Computed values

transition-state theory on r2SCAN+rVV10 predicts that the reaction Si-OH + H2S → Si-SH + H2O of one molecule with one Si-OH bond in SiO₂ (amorphous, Si:OH = 6:1, model formula Si₃₆O₇₅H₆) (for cleavage of one typical Si–O bond of length 1.61 Å, Si center bound to 4 O, departing O bound to 1 H and 1 Si, Si–O–H angle 120°) (remark: not checked against measurements; the glass is a bond-switching model; no tunnelling or back reaction) has a base-10 logarithm of the ZPE-inclusive rate prefactor in s⁻¹ at 900 °C of 12.7. DFT-r2SCAN gives a Zn atom (bonded to 4 O; to 3 O without the defect; 3.82 Å from the defect) at interstitial H (charge -1; as H on metal; nearest metals Zn at 1.6 Å, Zn at 1.8 Å, Zn at 3.0 Å, Zn at 3.0 Å and Zn at 3.2 Å) in a-Ga-Zn-O (cation ratio Ga:Zn = 1:5) (remark: not checked against measurements; a learned potential made the glass; usually not the lowest form at this charge; without the cell's charged background, about 0.2 eV higher per unit of positive charge; with the core hole its sign may differ) a Zn 1s XPS binding energy shift (initial-state approximation) referenced to the mean of all Zn sites in the defect-free film of 0.26 eV and a Zn 1s BE shift (initial state only, same atom, defective minus pristine) of -0.84 eV. DFT-r2SCAN predicts that SiGe (F-43m) at a substitutional Be doping level of 3.7×10²⁰ cm⁻³ (Si-site dopant fraction x = 1.56%) (ordered alloy, neutral dopants in a periodic supercell, undoped r2SCAN lattice parameters, without SOC) (remark: not checked against measurements) has an EV − EF of 0.270 eV and a conduction band minimum relative to the Fermi level of 0.976 eV. DFT-r2SCAN predicts that SiC (silicon carbide) in #186 (WZ, (0001)[11̄00] shear loading, other σij = 0) has a shear component of the Cauchy stress at an imposed shear strain of 1.4% of 2.32 GPa, a shear component of the Cauchy stress at an imposed shear strain of 3.5% of 5.78 GPa, a shear component of the Cauchy stress at an imposed shear strain of 7% of 11.4 GPa, a shear component of the Cauchy stress at an imposed shear strain of 10.5% of 16.7 GPa, a shear component of the Cauchy stress at an imposed shear strain of 14% of 21.6 GPa and a shear component of the Cauchy stress at an imposed shear strain of 17.5% of 25.9 GPa. DFT-PBEsol predicts that layered hexagonal (held flat) AlN with In on 12.5% of the cation sites and Y on 12.5% of the cation sites (stress-free, one quasi-random Al36In6Y6N48 cell) (remark: not checked against measurements) has a lattice parameter a of 3.439 angstrom and a lattice constant c of 4.397 angstrom. r2SCAN+rVV10 predicts that a shorted FeCAP made of (001)-oriented Pca21 HfO₂ and Pt(110) electrodes (8 cation planes thick, fcc Pt strained to fit the film, abrupt single-domain model, polarization counted from cubic fluorite, polarized from bottom to top, with one O moved from the film's outermost layer into the electrode at the top interface, one per 79 Å², neutral cell) (remark: not checked against measurements; the electrode is strained by up to 6.2%; an electrode reconstructed; the defect may be spread over several sites) has a ΔNe (Bader, defect to bottom electrode's own atoms) of 0.07, a net electrons gained by the top electrode's host atoms from the defect (QTAIM) of 0.10, a net Bader charge of the moved O of -0.77 e and a depth of the relocated O measured from the electrode's first metal plane into the electrode of 1.59 angstrom. ωB97M-V//ωB97X-D3(BJ) predicts that the gas-phase protolysis MoH2Cp2 + CH3CH2OH → MoH(CH3CH2O)Cp2 + H2 has an Eckart transmission coefficient for the highest-energy transition state at 100 °C of 4.9, an Eckart transmission coefficient for the highest-energy transition state at 200 °C of 2.4, an Eckart transmission coefficient for the highest-energy transition state at 300 °C of 1.7 and an Eckart transmission coefficient for the highest-energy transition state at 400 °C of 1.5. r2SCAN+rVV10 predicts that a perovskite CaTiO₃ supercell of 8 formula units with 2 Ca replaced by Na and 1 O removed (most stable configuration found, fully relaxed, P1 symmetry, pseudocubic a ≤ b ≤ c) (remark: not checked against measurements; the perovskite cell's tilts and polarity may come from its cation order; includes local shifts around the defects) has a mean Ti polar displacement ⟨ua⟩ of 0.036 angstrom, an average Ti polar off-centering along b of 0.081 angstrom and a mean polar off-centring of titanium along the c axis of 0.015 angstrom. r2SCAN+rVV10 gives a single N adatom on Rh(111) (remark: this method missed its lab check on barriers; the slab's magnetism may be an artefact) a minimum activation energy for surface diffusion by hopping of 0.755 eV. transition-state theory on r2SCAN+rVV10 with PBEsol's prefactor gives a single adatom of Co at a step of type A (square microfacet) on Pd(111) (remark: this method missed its lab check on barriers; the adatom is metastable, as it's lower once it enters or rearranges the surface; the slab's magnetism may be an artefact; the prefactor is assumed, and may be tenfold off) a Γex per path for step descent at 25 °C of 6e+09 s⁻¹, a Γex per path for step descent at 100 °C of 2.1e+10 s⁻¹ and a Γex per path for step descent at 250 °C of 8.7e+10 s⁻¹. transition-state theory on r2SCAN+rVV10 gives the reaction O-H* + ZnEt2 → O-ZnEt* + C2H6 (first ligand exchange) on chlorinated α-Al2O3(0001), with 5.1 terminal Cl and 5.1 bridging OH per nm² (1.37 nm² cell) (remark: this method missed its lab check on barriers; a lower path may exist) a common logarithm of the rate constant in s⁻¹ for the adsorbed reactant to cross the barrier at 100 °C of 5.8, a common logarithm of the rate constant in s⁻¹ for the adsorbed reactant to cross the barrier at 200 °C of 7.3, a common logarithm of the rate constant in s⁻¹ for the adsorbed reactant to cross the barrier at 300 °C of 8.3 and a common logarithm of the rate constant in s⁻¹ for the adsorbed reactant to cross the barrier at 400 °C of 9.0. RPBE ΔSCF on r2SCAN+rVV10 geometries predicts that a C atom (bonded to H, O and 2 C) of intact adsorbed AlMe2(OiPr) on pristine Cu(111) (adsorption density 0.67 nm⁻²) (remark: not checked against measurements) has a core-level C 1s binding-energy shift (relative to C bonded to H, O and 2 C in gaseous AlMe2(OiPr), after adding the adsorbate-free surface's work function) of -1.06 eV.